Computed values

tetragonal ZnCu4Mn (space group No. 123) | r²SCAN | resistivity × MFP, worst axis: 37.5 ×10⁻¹⁶ Ω m²
tetragonal TaSb2 (space group No. 140) | r²SCAN | resistivity × MFP, worst axis: 18.6 ×10⁻¹⁶ Ω m²
LaAuZn2Al (space group Imm2) | r²SCAN | resistivity × MFP, worst axis: 20.2 ×10⁻¹⁶ Ω m²
tetragonal Ag2La4N (space group No. 139) | r²SCAN | resistivity × MFP, worst axis: 37.0 ×10⁻¹⁶ Ω m² | current spin polarization: 0.0 %